First-principles data

Task: estimate the DFT (r2SCAN) result for Zn$_{2}$Rh$_{3}$V (P4/mmm).
Answer: permittivity at 633 nm (ε1) 7.9 and permittivity at 633 nm (ε2) 29

Task: estimate the DFT (r2SCAN) result for Rh$_{5}$WTi$_{6}$ (Cmmm).
Answer: permittivity at 633 nm (ε1) 5.6 and permittivity at 633 nm (ε2) 30

Q: What does DFT (r2SCAN) give for Mo$_{3}$Sr$_{2}$As$_{3}$ (P$\bar{6}$m2)?
A: The permittivity at 633 nm (ε1) is 15 and the permittivity at 633 nm (ε2) is 15.

Q: What does DFT (r2SCAN) give for BaPt3Al2 (P6/mmm)?
A: The permittivity at 633 nm (ε1) is -11 and the permittivity at 633 nm (ε2) is 11.

Task: estimate the DFT (r2SCAN) result for BiAu$_{4}$Sb$_{3}$ (Pm$\bar{3}$m).
Answer: permittivity at 633 nm (ε1) -22 and permittivity at 633 nm (ε2) 23

Task: estimate the DFT (r2SCAN) result for Ni3RhSi2 (Pmc21).
Answer: permittivity at 633 nm (ε1) 0.82 and permittivity at 633 nm (ε2) 20

Q: What does DFT (r2SCAN) give for NbAgS$_{3}$ (Cmcm)?
A: The permittivity at 633 nm (ε1) is 15 and the permittivity at 633 nm (ε2) is 7.0.

Task: estimate the DFT (r2SCAN) result for PtCaP (I4$_{1}$md).
Answer: permittivity at 633 nm (ε1) -5.4 and permittivity at 633 nm (ε2) 12

Q: What does DFT (r2SCAN) give for Sm$_{2}$Li$_{2}$Ge$_{3}$ (Cmcm)?
A: The permittivity at 633 nm (ε1) is 11 and the permittivity at 633 nm (ε2) is 18.

Task: estimate the DFT (r2SCAN) result for Pd5BiSe (P4/mmm).
Answer: permittivity at 633 nm (ε1) -2.7 and permittivity at 633 nm (ε2) 22

Task: estimate the DFT (r2SCAN) result for ZnPtCaSi$_{2}$ (I$\bar{4}$m2).
Answer: permittivity at 633 nm (ε1) 4.4 and permittivity at 633 nm (ε2) 9.9

Q: What does DFT (r2SCAN) give for Sn$_{2}$NiZr$_{6}$ (P$\bar{6}$2m)?
A: The permittivity at 633 nm (ε1) is 0.83 and the permittivity at 633 nm (ε2) is 17.

Task: estimate the DFT (r2SCAN) result for Sc4AlC2Bi (P-6m2).
Answer: permittivity at 633 nm (ε1) 0.00 and permittivity at 633 nm (ε2) 14

Q: What does DFT (r2SCAN) give for Au$_{6}$ScCa$_{5}$ (Cmmm)?
A: The permittivity at 633 nm (ε1) is -5.0 and the permittivity at 633 nm (ε2) is 4.6.

Task: estimate the DFT (r2SCAN) result for Ca4InAl (C2/c).
Answer: permittivity at 633 nm (ε1) -10 and permittivity at 633 nm (ε2) 12

Task: estimate the DFT (r2SCAN) result for Ga$_{2}$ZnMg$_{4}$ (Cmcm).
Answer: permittivity at 633 nm (ε1) -27 and permittivity at 633 nm (ε2) 31

Q: What does DFT (r2SCAN) give for Au$_{3}$Y (Pmmn)?
A: The permittivity at 633 nm (ε1) is -9.5 and the permittivity at 633 nm (ε2) is 16.

Task: estimate the r²SCAN+rVV10 result for In2EuAs2 (P63/mmc, No. 194).
Answer: permittivity at 633 nm (ε1) 14 and permittivity at 633 nm (ε2) 4.1

Q: What does DFT (r2SCAN) give for Nb8Al (Fmmm)?
A: The permittivity at 633 nm (ε1) is -12 and the permittivity at 633 nm (ε2) is 22.

Task: estimate the DFT (r2SCAN) result for Ga$_{2}$Fe$_{3}$Y (P6/mmm).
Answer: permittivity at 633 nm (ε1) -2.8 and permittivity at 633 nm (ε2) 17

Task: estimate the DFT (r2SCAN) result for Al$_{4}$PdSr (Pmma).
Answer: permittivity at 633 nm (ε1) -1.5 and permittivity at 633 nm (ε2) 29

Q: What does DFT (r2SCAN) give for Cr3Fe2Si2 (R3m)?
A: The permittivity at 633 nm (ε1) is 15 and the permittivity at 633 nm (ε2) is 32.

Task: estimate the DFT (r2SCAN) result for ZnAu$_{6}$Sr (P4/mmm).
Answer: permittivity at 633 nm (ε1) -12 and permittivity at 633 nm (ε2) 9.9

Q: What does r²SCAN+rVV10 give for Y$_{3}$LaSr$_{3}$Te$_{8}$ (R$\bar{3}$m)?
A: The permittivity at 633 nm (ε1) is 6.0 and the permittivity at 633 nm (ε2) is 1.0.

Task: estimate the DFT (r2SCAN) result for MnNb$_{2}$ (I4/mmm).
Answer: permittivity at 633 nm (ε1) 3.3 and permittivity at 633 nm (ε2) 43

Q: What does DFT (r2SCAN) give for Ga$_{2}$CuPt$_{4}$La (R$\bar{3}$m)?
A: The permittivity at 633 nm (ε1) is -9.7 and the permittivity at 633 nm (ε2) is 19.

Q: What does DFT (r2SCAN) give for SnPdNiHf (F$\bar{4}$3m)?
A: The permittivity at 633 nm (ε1) is 4.6 and the permittivity at 633 nm (ε2) is 20.

Task: estimate the DFT (r2SCAN) result for La2MgCu3Ge4 (P-4m2).
Answer: permittivity at 633 nm (ε1) 2.3 and permittivity at 633 nm (ε2) 20

Q: What does DFT (r2SCAN) give for Mg2RhGa3 (P63/mmc)?
A: The permittivity at 633 nm (ε1) is -1.1 and the permittivity at 633 nm (ε2) is 29.

Task: estimate the DFT (r2SCAN) result for Ru$_{3}$Hf$_{3}$GeAs$_{2}$ (P$\bar{6}$2m).
Answer: permittivity at 633 nm (ε1) 15 and permittivity at 633 nm (ε2) 25

Q: What does DFT (r2SCAN) give for LaRh2Zn3 (P6/mmm)?
A: The permittivity at 633 nm (ε1) is -6.6 and the permittivity at 633 nm (ε2) is 16.

Q: What does DFT (r2SCAN) give for half-Heusler BiPtSc?
A: The permittivity at 633 nm (ε1) is 20 and the permittivity at 633 nm (ε2) is 19.